Simulation summary

Crystal & Symmetry & Method & Plasma frequency [eV] & Rms Fermi velocity [×10⁵ m/s] & Resistivity times mean free path [×10⁻¹⁶ Ω m²] & Lowest plasma frequency [eV] & Highest plasma frequency [eV] & Resistivity times mean free path along best axis [×10⁻¹⁶ Ω m²] \\
\hline
La$_{2}$AuAl$_{7}$ & No. 99 & DFT (r2SCAN) & 2.58 & 4.85 & 38.5 & 2.12 & 2.78 & 34.6 \\